DFT results

With PBEsol, we obtain for a neutral F interstitial in C (Fd-3m) (54-atom cell) (remark: doubtful) a net spin moment of the cell of 0.111 μB and a largest spin moment on one atom of 0.014 μB.
With MACE-MPA-0 (machine-learned potential), we obtain for MnTiSb2 (P-3m1) a shear modulus (Hill average) of 36.11 GPa, a Young's modulus (Hill average) of 89.98 GPa, an elastic constant C11 of 92.03 GPa, an elastic constant C12 of 25.15 GPa, an elastic constant C13 of 55.19 GPa and an elastic constant C33 of 83.44 GPa.
Calculations on the (010) surface of TiMo (Cmmm) (13.9 Å film) with revPBE yield a surface energy of 2.18 J/m2.
With PBEsol, we obtain for a neutral Hg vacancy (site 3 of 3) in Cd3Hg3Se2Te4 (P3m1) (36-atom cell, from the pure elements) (remark: doubtful: it includes the strain energy of another functional's geometry) a formation energy of 2.16 eV.
Calculations on a (110)-oriented AlAs surface (10.0 Å thick film) with PBEsol yield a surface energy of 0.82 J/m2.
With PBEsol, we obtain for the (11-20) surface of TaSi2C3 (P3m1) (4.7 Å film) a density of states within about 0.2 eV of the Fermi level of 0.279 states/eV per atom.
Calculations on K5Sr2Bi3 (I4/mmm) with PBEsol yield a volume of 42.8 Å³/atom.
As measured, undoped ZrO2 (phase not stated) has a band gap of 5.83 eV. With PBE, we obtain for a nitrogen substitutional on oxygen (3-fold site) in ZrO2 (Pnma) (doped with 12.5% nitrogen) a calculated widest gap near the Fermi level of 2.669 eV and a calculated gap between filled and empty levels of 0.461 eV.
Calculations on a neutral In-on-Ag antisite in YAg4In (F-43m) (24-atom cell) with PW91 (remark: doubtful) yield a density of states within about 0.4 eV of the Fermi level of 0.286 states/eV per atom.
Calculations on Ba substituting for K in K2ZrO3 (Pnma) (1 in 8) with WC yield a calculated widest gap near the Fermi level of 3.505 eV and a calculated gap between filled and empty levels of 0.000 eV.
Calculations on HfSnS2Se2 (P2/m) with PBE+D3(BJ) yield a mean spacing of the layers of 5.905 Å.
When Fe (Im-3m) is measured, the mean surface energy is 1.95 J/m². With PBE, we obtain for a (111)-oriented α-Fe surface (7.3 Å thick film) a surface energy of 2.76 J/m2.
With PBEsol, we obtain for AlInGa2O6 (R3) a mean electronic relative permittivity of 4.247, a long-wavelength refractive index (mean over directions) of 2.061 and a birefringence (extraordinary less ordinary index) of -0.054.
Calculations on the (001) surface of CdSbS2Cl (Pnma) (19.2 Å film) with PBE yield a surface energy of 0.22 J/m2.
With rVV10, we obtain for a neutral niobium antisite on the tantalum site in TaNbS4 (P-6m2) (simulation box of 24 atoms) (remark: doubtful: the cells may differ in a second way, such as a distortion that only some of them made, so their differences needn't come from the stated change) a density of states within about 0.4 eV of the Fermi level of 0.648 states/eV per atom.
Calculations on a hafnium substitutional on tantalum in Ta3Pb (Pm-3n) (sublattice concentration 1/24) with PET-MAD-S 1.6 (machine-learned potential) yield a substitution energy of -0.33 eV.
Calculations on Ta2NbSb (Ama2) with r2SCAN yield a mean distance from Ta to its 14 nearest neighbours of 3.065 Å.
When BN (cubic, F-43m) is measured, the electron affinity is -0.3 eV. With PBE0@PBE, we obtain for the (110) surface of BN (F-43m) (9.0 Å film) an electron affinity of 3.48 eV.
Calculations on the (010) surface of HfTiGe2 (Amm2) (7.5 Å film) with PBEsol yield a work function of 3.68 eV.
With PBEsol, we obtain for a (001)-oriented Ga2Al2GeO8 surface (C2/m) (22.9 Å thick film) an ionization energy of 6.76 eV.
Calculations on L12 PdAu3 with PBEsol yield a calculated band gap of 0.00 eV.
With PBE+D3(BJ), we obtain for a two-dimensional crystal of AuBr (P42/ncm) (2 monolayers) a mean electron effective mass of 0.76 m_e.
Calculations on Al2Ga4Se3S3 (Cm) with r²SCAN+rVV10 yield a hole mass (harmonic mean over directions) of 0.473 m_e.
With rSCAN, we obtain for a neutral arsenic monovacancy in Ga2AlP2As (P3m1) (simulation box of 24 atoms) a calculated widest gap near the Fermi level of 0.467 eV and a calculated gap between filled and empty levels of 0.000 eV.